Computed values

We ran rev-vdW-DF2 on the band of the bend of SiH bonded to three Si (mixed with the bend of SiH bonded to Ge and two Si; one mode per cell) at the reacting site before the step SiH2Cl2(g) → SiHCl2* + H* (at two bonded surface atoms (bare Ge and bare Ge)) on Si(110) surface with all other sites capped by H (1.3 nm² cell) and found that its harmonic wavenumber is 617 cm-1.
We ran r2SCAN+rVV10 on the band of the rock of CH3 bonded to C (mixed with the antisymmetric N-C stretch of CH3 bonded to N; the highest in wavenumber of 4 such; one mode per cell) at the reacting site after the step O-H* + Mo(NtBu)2(NMe2)2 → O-Mo(NtBu)2(NMe2)* + HNMe2 on α-cristobalite SiO2(101) with 4.9 single silanols per nm² (1.6 nm² cell) (remark: such values missed their lab check in r2SCAN+rVV10; the product may have lower forms) and found that its harmonic wavenumber is 1176 cm-1.
When a vacancy of Hf next to interstitial H in HfZrO4 [Pc] (polar orthorhombic phase, Hf and Zr in alternate (001) planes, charge -3, C1 symmetry, local vibrational mode: the highest of 2, mainly a stretch of O-H) is calculated with DFT (r2SCAN), the harmonic wavenumber is 3711 cm-1, the harmonic wavenumber (D in place of the defect's H) is 2702 cm-1 and the harmonic wavenumber (¹⁸O in place of ¹⁶O at an O 0.97 Å from the defect's H) is 3699 cm-1.
When the band of the O-H stretch of OH bonded to Hf (one mode per cell) at the reacting site after the step Mo(CO)6 → Mo(CO)5* + CO on hydroxylated monoclinic HfO2(-111), with 2.3 terminal OH and 2.3 bridging OH per nm² (1.3 nm² cell) is calculated with DFT-PBEsol (remark: such values missed their lab check in r2SCAN+rVV10; the product may have lower forms), the harmonic wavenumber is 3697 cm-1.
When the band of the antisymmetric N-H stretch of weakly hydrogen-bonded NH2 bonded to Hf and Si (one mode per cell) at the reacting site after the step N-H* + Hf(OMe)4 → N-Hf(OMe)3* + MeOH on β-Si3N4(0001) with 6.0 NH2 and 6.0 NH per nm² (1.5 nm² cell) is calculated with DFT-PBEsol (remark: such values missed their lab check in r2SCAN+rVV10; the product may have lower forms), the harmonic wavenumber is 3503 cm-1.
We ran DFT-PBEsol on the band of the torsion of CH3 bonded to Si (2 modes per cell) at the reacting site after the step Si-H* + SiMe3(NMe2) → Si-SiMe3* + HNMe2 on 4H-SiC(0001), with one H on each top Si atom (1.0 nm² cell) (remark: the product may have lower forms; less sure, as it couples to atoms that were held) and found that its harmonic wavenumber (intensity-weighted mean) is 281 cm-1.
We ran r2SCAN+rVV10 on the band of the O-H stretch of hydrogen-bonded OH bonded to two Al (the 3rd highest in wavenumber of 3 such; one mode per cell) at the reacting site after the step O-H* + MoF6 → O-MoF5* + HF on hydroxylated α-Al2O3(0001), with 15.3 bridging OH per nm² (1.4 nm² cell) (remark: such values missed their lab check in r2SCAN+rVV10; the product may have lower forms) and found that its harmonic wavenumber is 3672 cm-1 and its harmonic wavenumber with D in place of H is 2675 cm-1.
We ran r2SCAN+rVV10 on the band of the Si-H stretch of SiH bonded to three Ge (mixed with the Si-H stretch of SiH bonded to two Ge and Si; one mode per cell) at the reacting site before the step Si-H* + Hf(NMe2)4 → Si-Hf(NMe2)3* + HNMe2 on H-passivated Si0.5Ge0.5(100)-2×1 surface with one H atom per dimer atom (1.2 nm² cell) (remark: one random arrangement of the alloy) and found that its harmonic wavenumber is 2159 cm-1, its anharmonic wavenumber (Morse estimate) is 2078 cm-1 and its harmonic wavenumber with D in place of H is 1553 cm-1.